| Compound | System | Functional | Remark | Result |
|---|---|---|---|---|
| distorted cubic TaN(100) without adsorbates | P atom (bonded to N and 2 Ta of the surface) of reacted PCl3 (split into P (on N and Ta) and 3 × Cl (on Ta)), adsorbed at a surface density of 0.65 × 10¹⁴ per cm² | r2SCAN ΔSCF on r2SCAN+rVV10 geometries | its lab check passed, but had no case like this; the thin slab distorts; the surface is metastable, as it has a lower form; the slab is probably too thin, so it may be 0.4 eV off; other products may be lower | core-level P 2p3/2 binding energy (from the Fermi level, calibrated to one measured line) 128.98 eV |
| Si0.75Ge0.25(110)/SiO2 heterostructure with the Si0.75Ge0.25 epitaxially strained to Si | added P atom (bonded to 2 O at 1.61 to 1.62 Å and 1 Si at 2.34 Å; 1.5 Å into the amorphous SiO2 from the interface) at a Si dangling bond (backed by two O and one Si) with P in place of the Si (charge 0; 1.5 Å into the amorphous SiO2 from the interface) in a stack | HSE06 ΔSCF | atoms' shifts narrowly missed their lab check; one small model of the interface | core-level P 2p3/2 binding energy (from the valence band maximum of Si0.75Ge0.25, calibrated to one measured line) 131.18 eV |